With DFT (PBE), we obtain for AsBaMg₂P in P4mm, no. 99 a calculated density of 3.297 g/cm³, a mean nearest-neighbor separation of 2.702 angstrom, a lattice constant a of 4.504 angstrom, a unit cell dimension c of 7.245 angstrom and an avg. NN distance at the Mg site (4 neighbors) of 2.672 angstrom. With rVV10, we obtain for PtS₂Se₂Ta in C2/m, no. 12 a calculated density of 7.443 g/cm³, a mean nearest-neighbor separation of 2.514 angstrom, a lattice constant a of 13.08 angstrom, a lattice parameter b of 3.632 angstrom, a unit cell dimension c of 6.236 angstrom and a lattice parameter β (conventional cell) of 115.8 degrees.